A vacant calcium site (VCa) in chromatite (CrCaO₄) was studied in r²SCAN with HSE06 band edges, where its ZPL of the conduction-band-to-defect transition (initial charge state -1) equals 1.73 eV, its E_rel (e⁻ capture at q = -1) equals 0.56 eV, its average phonon energy ⟨ħω⟩ for electron trapping at a defect of charge -1 equals 71 meV, its lower-bound estimate of the Huang–Rhys parameter S for electron trapping in charge state -1 equals 7.9, its classical ΔEb for nonradiative electron capture at charge -1 equals 0.61 eV and its free-to-bound emission peak (radiative electron capture, initial q = -1) equals 1.17 eV.